V6AuAl (space group Pm-3) was studied in r²SCAN, where its E_f equals -0.16 eV/atom.
cubic ZrPtZnIn (space group F4̄3m) was studied in r²SCAN, where its E_f equals -0.63 eV/atom.